DFT results

At the DFT (r2SCAN) level, Mg4HfPd15 (P4/mmm) shows a R(450 nm) of 62 %, a R(550 nm) of 56 %, a R(633 nm) of 52 % and a R(650 nm) of 51 %.
According to hybrid DFT (HSE06), ordered Ba$_{0.25}$Sr$_{0.75}$MnO$_3$ (P$\bar{6}$m2) has a largest unsigned sphere-projected magnetic moment among manganese sites of 2.58 μ_B.
At the DFT (r2SCAN) level, Rb$_2$SrF$_4$ (Pbca) shows a calculated smallest valence-to-conduction band separation at the same k-point of 6.43 eV.
According to r2SCAN+rVV10, Y4Te3 (I-43d) has an Y 4d orbital occupancy per atom of 2.4, an occupied Y 4d band centre relative to E$_F$ of -2.57 eV, a Te 5s orbital occupancy per atom of 1.6, an occupied Te 5s band centre relative to E$_F$ of -12.97 eV, a Te 5p orbital occupancy per atom of 4.3 and an occupied Te 5p band centre relative to E$_F$ of -4.73 eV.